First-principles data

transformation of H₂O plus GeH(GeH₃)(SiH₃)₂ into GeH₄ plus GeH(OH)(SiH₃)₂ under aqueous conditions, undissociated solutes at 1 mol L⁻¹ in pure water, no explicit solvent molecules
functional: PBE0-D3(BJ)/SMD//B3LYP-D4
remark: checked against only a few measurements
Gibbs free energy of reaction at 25 °C: 32.5 kJ/mol